Task: estimate the HSE06+D3 result for a sheet of ZrSn3S7Se (space group Pm) (1 layer).
Answer: ionization energy 6.8 eV

Task: estimate the rSCAN result for a sheet of Ga2TeS (space group P63mc) (1 layer) (remark: doubtful).
Answer: ionization energy 5.1 eV

Task: estimate the HSE06 result for the Pb₂CdSn₂S₅(112̄0) surface (space group R3̄m) (6.1 Å thin film).
Answer: ionization energy 4.7 eV

Q: What does r2SCAN give for a film, in (101) orientation, of Sr₂Sb₂Te (≈12-Å-thick layer with the outermost Sb substituted by Bi, indices in the ordered crystal's lattice basis)?
A: The ionization energy is 2.6 eV.

Task: estimate the HISS result for the Na₂TiTeO₆(112̄0) surface (space group R3̄) (5.4 Å thin film).
Answer: ionization energy 7.8 eV

Q: What does HSE06 give for the VBiO₃(100) surface (space group Pnma) (8.4 Å thin film) (remark: doubtful: this k-mesh is coarse for a metal)?
A: The ionization energy is 5.1 eV.

Task: estimate the r2SCAN result for the Rb₂CrCl₄(100) surface (space group I4/mmm) (7.4 Å thin film).
Answer: ionization energy 3.7 eV

Q: What does HSE12s give for the (100) surface of Li4OBr2 (space group I4/mmm) (5.8 Å film)?
A: The ionization energy is 6.6 eV.

Q: What does PBEsol give for the Pb₇S₅Se₂(100) surface (space group P1̄) (8.2 Å thin film)?
A: The ionization energy is 4.7 eV.

Task: estimate the HSE06 result for a film, in (100) orientation, of FeSb₂O₆ (thickness ≈ 9 Å, S substituted for the outermost O).
Answer: ionization energy 5.6 eV

Q: What does r2SCAN give for the CoOsF₆(112̄0) surface (space group R3̄) (7.8 Å thin film)?
A: The ionization energy is 6.8 eV.

Task: estimate the HISS result for the (100) surface of Ba2InO3Cl (space group P4/nmm) (10.5 Å film).
Answer: ionization energy 5.6 eV

Task: estimate the HSE12 result for the (001) surface of IrBiTe (space group P213) (9.8 Å film).
Answer: ionization energy 5.0 eV

Task: estimate the PBEsol result for the Rb₂NaRhCl₆(112̄0) surface (space group P3̄m1) (10.4 Å thin film).
Answer: ionization energy 5.7 eV

Q: What does HSE06+D3(BJ) give for a sheet of Zr3Se4Te2 (space group C2/m) (2 layers)?
A: The ionization energy is 5.4 eV.

Task: estimate the HISS result for a nanosheet of YInSe₃ (space group R3m) (1-layer slab) (remark: doubtful).
Answer: ionization energy 5.6 eV

Task: estimate the LDA result for the PbCd₃S₄(010) surface (space group Cm) (4.2 Å thin film).
Answer: ionization energy 5.9 eV

Task: estimate the HSE06+D3 result for a sheet of CdI2-type CaI2 (space group P-3m1) (4 layers).
Answer: ionization energy 7.3 eV

Q: What does PBEsol give for the Cs₄CrTe₄(110) surface (space group I4̄2m) (15.9 Å thin film)?
A: The ionization energy is 3.4 eV.

Q: What does r2SCAN give for the CuCoS₂(112̄0) surface (space group R3̄m) (8.3 Å thin film)?
A: The ionization energy is 5.5 eV.

Q: What does HSEsol give for the (100) surface of NaAgF2 (space group C2/m) (13.6 Å film)?
A: The ionization energy is 6.9 eV.

Task: estimate the sX-LDA result for the Bi₃SbS₆(110) surface (space group Cmc2₁) (8.5 Å thin film).
Answer: ionization energy 5.8 eV

Q: What does LDA give for the (110) surface of ZrO2 (space group C2/m) (9.0 Å film)?
A: The ionization energy is 7.3 eV.

Task: estimate the r2SCAN result for the (100) surface of BeCdSe2 (space group Pna21) (16.8 Å film).
Answer: ionization energy 6.1 eV